| Crystal | Symmetry | Theory | Enthalpy of formation [eV atom⁻¹] |
|---|---|---|---|
| S4 Sb1 Tl3 | I-43m, no. 217 | HSEsol | -0.28 |